First-principles data

Compound	Symmetry	System	Functional	Remark	Result
GaFe5 (110)	C2/m	slab thickness = 10.4 Å	DFT (PBEsol)	-	surface energy 2.88 J/m2
AlNb3C	Cmcm	-	DFT (PBEsol)	-	volume 14.7 Å³/atom
Al4RhIr2	P2/m	-	PET-MAD-S 1.6 (machine-learned potential)	-	transverse speed of sound in a polycrystal 2.793 km/s; elastic Debye temperature 378.8 K
CuCo3Nb2 (110)	Ama2	slab thickness = 8.5 Å	HSE12s	-	density of states within about 0.2 eV of the Fermi level 0.421 states/eV per atom; spin polarisation near the Fermi level -1.08 %; largest spin moment on one atom 2.432 μB
MoHf4Ge3 (101)	I4/mcm	slab thickness = 7.0 Å	PET-OMAD-S (machine-learned potential)	-	surface energy 1.94 J/m2
NiRuY2 (110)	P4/mmm	slab thickness = 11.9 Å	v2-sregTM	doubtful	density of states within about 0.2 eV of the Fermi level 0.723 states/eV per atom
Ba6O5F	C2/m	S-for-O substitution (SO) (site 3 of 3), site fraction 1/15	DFT (r2SCAN)	-	lattice constant a 6.847 Å; lattice constant b 11.84 Å; lattice constant c 6.873 Å; mean distance from the doped site to its 6 nearest neighbours 2.975 Å; change in volume per atom 3.128 %
Mo5Hf5Ge6	P321	neutral missing Hf atom (VHf) (15-fold site), 32-site supercell	DFT (LDA)	-	density of states within about 0.4 eV of the Fermi level 0.637 states/eV per atom